DFT results

PBE+D3(BJ) run on O2PbSn in P4mm finished: lowest optical phonon at the zone centre (negative if imaginary) = 97.27 cm⁻¹